According to r2SCAN (VASP, relaxed), S for Ge in plane 1 (site 4, with 2 Ti and 3 Ge as neighbours) at a contact of amorphous Ti0.50Ge0.50 on Ge, sample 3 has a segregation energy from the bulk of -1.96 eV, a shift of the electron barrier of -0.288 eV and a volume added by the dopant of -3.80 Å³.
According to r²SCAN, the Ga-for-Ge substitution at plane 4, site 3 (2 Ge + 2 Si coordination) in a-Ti0.50(Si,Ge)0.50-on-Si0.5Ge0.5 contact sample 1 has a volume added by the dopant of -0.392 Å³, an energy left once the dopant is taken out of 0.00067 eV and a volume change left once the dopant is taken out, in size of 0.12 Å³.
At the a tunnelling model on HSE06 + SOC level, Sb for Si in plane 3 (site 2, with 1 Ge and 3 Si as neighbours) at a contact of amorphous Ti0.33(Si,Ge)0.67 on Si0.5Ge0.5, sample 4 shows a log10 of the contact resistivity in Ω cm² of -9.36.
At the PET-MAD (a learned potential) level, Pd hopping along Ge(for Si⁰)-Si³⁺-CH2(for O) at a Si(111)/SiO2 interface, model A (entry 45: Si-Si 2.36 Å, Si-O-Si 141°) shows an energy change in the hop of 1.07 eV and a migration barrier of 1.08 eV.
According to PET-MAD (a learned potential), oxygen on a +10.5% strained aluminum (111) surface with a layer of gold just beneath the top atomic layer has a O adsorption energy at 1/4 ML of -5.31 eV, a O adsorption energy from 1/4 to 1/2 ML of -5.92 eV, a O adsorption energy from 1/2 to 1 ML of -6.61 eV and a upright O vibration at 1/4 ML of 388 cm⁻¹.
According to PET-MAD (a learned potential), Si migration along the Si³⁺–O–Si⁴⁺ bridge at the Si(110)/SiO2 interface under +2.0% strain (model D, crossing 3, ∠Si–O–Si = 125°) has an energy change in the hop of 0.536 eV and a migration barrier of 1.35 eV.
According to a tunnelling model on HSE06 + SOC, In_Si at the a-Ti0.50Si0.50/Si contact (plane 4, site 2, 4 Si neighbours, sample 3) has a log10 of the contact resistivity in Ω cm² of -8.93.
At the PET-MAD (a learned potential, unrelaxed) level, substitutional Al on Si site 5 (6 Ti and 2 Si neighbors) in the film of the amorphous Ti0.33Si0.67/Si contact (sample 1) shows a segregation energy from the bulk of -0.23 eV.
At the r2SCAN (CP2K, on a learned potential's structure) level, interfacial B in -3.0%-strained Si(110)/SiO2 (hop path Si⁰→Si³⁺→O, model A, entry #1: r(Si–Si) = 2.33 Å, θ(Si–O–Si) = 125°) shows an energy change in the hop of -0.379 eV and a migration barrier of 1.31 eV.
According to the mean of r2SCAN and BEEF-vdW, chemisorbed O on 1 ML Ni/Cu(111) strained by +7.5% has a O adsorption energy at 1/4 ML of -2.90 eV, a O adsorption energy from 1/4 to 1/2 ML of -2.34 eV, a change in work function at 1/4 ML of 0.60 eV, a upright O vibration at 1/4 ML of 355 cm⁻¹ and an energy of swapping the top two layers under oxygen of 0.38 eV/atom.
At the PET-MAD (a learned potential) level, the Ru (20-21) GB with V_Ru (tight site) shows a segregation energy per defect of 0.258 eV, a boundary energy of 2.50 J/m² and an excess volume of 0.455 Å.
According to a tunnelling model on HSE06 + SOC, Sb_Si at the a-Ni0.50Si0.50/Si contact (plane 1, site 1, 4 Si neighbours, sample 3) has a log10 of the contact resistivity in Ω cm² of -8.97.